Calculated properties

| Formula | Space group | System | Theory | Surface energy σ [J/m^2] |
|---|---|---|---|---|
| half-Heusler TiNiSb | - | (110) slab, no spin | LDA | 1.35 |
| Ba3SnS | Pnma | (001) surface | r2SCAN+rVV10 | 0.55 |